Simulation summary

crystal & space group & case & method & phonon frequency below which 50% of the heat is carried [cm^-1] & phonon frequency below which 90% of the heat is carried [cm^-1] \\
\hline
Ba2Fe2OS2F2 & I4/mmm & at 300 K & r2SCAN & 51 & 204 \\
Cs₂Ni₃S₄ & P6₃/mmc & evaluated at temperature T = 600 K & r²SCAN+rVV10 & 45 & 165 \\
BBe₂FO₃ & R3̄c & evaluated at temperature T = 600 K & r2SCAN & 241 & 599 \\
FeSeS & Pmn21 & at 300 K & r2SCAN & 116 & 227 \\
β-CeS₂ & - & evaluated at temperature T = 600 K & r2SCAN & 51 & 126 \\
GaO₃Sc & R3̄ & evaluated at temperature T = 600 K & r2SCAN & 85 & 245 \\
LuO₆V₂ & P1̄ & evaluated at temperature T = 600 K & r²SCAN+U & 56 & 383 \\
ordered Ba₀.₅Sr₀.₅S & R3̄m & evaluated at temperature T = 600 K & r²SCAN+rVV10 & 48 & 123 \\
ordered CdSe₀.₅S₀.₅ & P4̄m2 & evaluated at temperature T = 300 K & r²SCAN+rVV10 & 27 & 61 \\
KPt₂S₃ & R3̄m & evaluated at temperature T = 600 K & r2SCAN & 37 & 162 \\
Ba₄Mn₃O₁₂Sc & R3̄m & evaluated at temperature T = 300 K & r²SCAN+U & 57 & 203 \\
AgIn₃Sb₂Te₂ & P4̄m2 & evaluated at temperature T = 600 K & r²SCAN+rVV10 & 29 & 69 \\